When NbCrRu (space group Amm2) is calculated with r2SCAN, the distance between nearest chromium atoms is 2.33 angstrom, the minimum Cr–Ru interatomic distance is 2.36 angstrom and the minimum Nb–Ru interatomic distance is 2.80 angstrom.
We ran r2SCAN on LaMgAgGe2 (space group I-4m2) and found that its distance between nearest germanium atoms is 2.49 angstrom, its minimum Ag–Ge interatomic distance is 2.70 angstrom, its minimum Mg–Ge interatomic distance is 2.70 angstrom and its minimum La–Ge interatomic distance is 3.31 angstrom.
We ran r2SCAN on Mg2IrGe (space group P63/mmc) and found that its minimum Ir–Ge interatomic distance is 2.47 angstrom and its distance between nearest magnesium atoms is 2.85 angstrom.
When Fe5Ir3 (space group Cmmm) is calculated with r2SCAN, the distance between nearest iron atoms is 2.55 angstrom and the minimum Fe–Ir interatomic distance is 2.56 angstrom.
When Ba3Pt7Al2 (space group R-3m) is calculated with r2SCAN, the minimum Pt–Al interatomic distance is 2.51 angstrom, the distance between nearest platinum atoms is 2.82 angstrom, the minimum Ba–Al interatomic distance is 3.32 angstrom and the minimum Ba–Pt interatomic distance is 3.35 angstrom.
We ran r2SCAN on Y8NiGa2 (space group C2/m) and found that its minimum Y–Ni interatomic distance is 2.87 angstrom and its minimum Y–Ga interatomic distance is 2.98 angstrom.
We ran r2SCAN on Mg3VIr4 (space group P4/mmm) and found that its minimum Mg–Ir interatomic distance is 2.61 angstrom and its minimum V–Ir interatomic distance is 2.61 angstrom.
We ran r2SCAN on Ba2Pd4CuGe3 (space group P-4m2) and found that its minimum Pd–Ge interatomic distance is 2.55 angstrom, its minimum Pd–Cu interatomic distance is 2.58 angstrom and its minimum Ba–Cu interatomic distance is 3.38 angstrom.
We ran r2SCAN on Ca2RhPd (space group P4/mmm) and found that its minimum Ca–Rh interatomic distance is 2.96 angstrom and its minimum Ca–Pd interatomic distance is 3.01 angstrom.
We ran r²SCAN+U on CaMg14CoO16 (space group P4/mmm) and found that its minimum Mg–O interatomic distance is 2.01 angstrom, its minimum Co–O interatomic distance is 2.13 angstrom and its minimum Ca–O interatomic distance is 2.14 angstrom.
We ran r2SCAN on NaSr3Mg8 (space group R3m) and found that its distance between nearest magnesium atoms is 3.17 angstrom, its minimum Sr–Mg interatomic distance is 3.68 angstrom and its minimum Na–Mg interatomic distance is 3.70 angstrom.
When CsKBeBr4 (space group P21/m) is calculated with r²SCAN+rVV10, the minimum Be–Br interatomic distance is 2.18 angstrom, the minimum K–Br interatomic distance is 3.24 angstrom and the minimum Cs–Br interatomic distance is 3.58 angstrom.
When PdPtCu3 (space group C2/m) is calculated with r2SCAN, the distance between nearest copper atoms is 2.49 angstrom, the minimum Pd–Cu interatomic distance is 2.57 angstrom and the minimum Pt–Cu interatomic distance is 2.61 angstrom.
When CsSrTaSe4 (space group P21/m) is calculated with r²SCAN+rVV10, the minimum Ta–Se interatomic distance is 2.38 angstrom, the minimum Sr–Se interatomic distance is 3.15 angstrom and the minimum Cs–Se interatomic distance is 3.57 angstrom.
When AgAl8 (space group I4/mmm) is calculated with r2SCAN, the minimum Ag–Al interatomic distance is 2.83 angstrom and the distance between nearest aluminum atoms is 2.83 angstrom.
We ran r²SCAN+rVV10 on CaY2Se2S2 (space group P2/m) and found that its minimum Y–S interatomic distance is 2.70 angstrom, its minimum Ca–S interatomic distance is 2.80 angstrom and its minimum Y–Se interatomic distance is 2.86 angstrom.